DFT-r2SCAN gives Sc4Bi2SeS (I-4m2) (on the lattice of In4Bi2SeS) a density of states within about 0.2 eV of the Fermi energy of 0.661 states/eV per atom.